Rh_Zr in ordered Hf₀.₅Zr₀.₅O₂ (P2₁) (ordered alloy) was studied in DD-RSH-CAM (remark: the carriers may be the host's own; a charge may not be stable; a further charge may be stable), where its maximum stable charge state equals 3 e. Within HSE06, Sr on Ga's site in GaAl7N8 (Cm) (an ordered alloy) (remark: a charge may not be stable; a lower state may be missing; a further charge may be stable; not checked against measurements) is found to have a maximum stable charge state of 2 e. Au_Al in luzonite-type Ga₀.₇₅Al₀.₂₅As (ordered alloy) was studied in HSE06 (remark: a lower state may be missing), where its maximum stable charge state equals 0.00 e. Within DD-RSH-CAM, Fᵢ in ordered GeSe₀.₂₅S₀.₇₅ (P-1) (ordered alloy) (remark: a lower state may be missing; this method missed its lab check) is found to have a maximum stable charge state of 1 e and a lower end of the stable charge-state range of -1 e. Within r2SCAN with HSE06 band edges, Rh_Ga in ordered Ga₀.₂₅Al₀.₇₅P (P-43m) (ordered alloy) (remark: a charge may not be stable) is found to have a maximum stable charge state of 2 e. Li_Zn in ordered ZnSe₀.₂₅S₀.₇₅ (P-43m) (ordered alloy) was studied in r2SCAN with HSE06 band edges (remark: a further charge may be stable; this method missed its lab check), where its maximum stable charge state equals 0.00 e and its lower end of the stable charge-state range equals -1 e. Ca_Al in ordered In₀.₅Al₀.₅P (P-4m2) was studied in r2SCAN with HSE06 band edges (remark: a further charge may be stable; this method missed its lab check), where its maximum stable charge state equals 0.00 e and its lower end of the stable charge-state range equals -1 e. H_Te in Bi₃SbTe₆ (R-3m) (ordered alloy, Wyckoff 6c, site NN: 3 Bi, d_avg = 3.07 Å) was studied in r2SCAN+rVV10 with HSE06 band edges (remark: a charge may not be stable; a further charge may be stable; this method missed its lab check), where its maximum stable charge state equals 1 e and its lower end of the stable charge-state range equals -3 e. Within DD-RSH-CAM, I on As's site in Al4Sb3As (P-43m) (an ordered alloy) (remark: a further charge may be stable) is found to have a maximum stable charge state of 2 e and a lower end of the stable charge-state range of 0.00 e. Within r2SCAN+rVV10 with HSE06 band edges, Ru_Bi in rhombohedral bismuth telluride (R-3m) (remark: this method missed its lab check) is found to have a maximum stable charge state of 1 e and a lower end of the stable charge-state range of -1 e. Within DD-RSH-CAM, Pb_C in Si₂CN₄ (silicon carbodiimide nitride) (Aea2) (remark: a further charge may be stable) is found to have a maximum stable charge state of 1 e. Within DD-RSH-CAM, Ca_As in alpha-arsenic triselenide (4e site, 3-fold Se coordination, ⟨d⟩ = 2.42 Å) (remark: a charge may not be stable; this method missed its lab check) is found to have a maximum stable charge state of 3 e.